As_Ga near the interface of Al2O3-capped, cation-terminated In0.5Ga0.5As(001), IF 1, upper cation-terminated (001) In0.5Ga0.5As face against Al2O3, depth 3.1 Å in In0.5Ga0.5As, NN: 4 As by HSE06 (remark: one site in one model; this method missed its lab check) -> transition level above valence band of In0.5Ga0.5As (+2/+1) 0.23 eV, transition level below conduction band of In0.5Ga0.5As (+2/+1) 0.29 eV, transition level above valence band of amorphous Al2O3 (+2/+1) 2.61 eV, transition level below conduction band of amorphous Al2O3 (+2/+1) 2.82 eV
In vacancy near the pseudomorphic In0.5Ga0.5As/InP(001) interface, in In0.5Ga0.5As, 5.1 Å from interface 1, bonded to 4 As atoms by TASK (remark: one site in one model; a metastable level in HSE06; the defect moves or rebonds away from this site; not converged with the cell's size; the same calculation in HSE06 missed its lab check) -> transition level above valence band of In0.5Ga0.5As (+1/0) 0.74 eV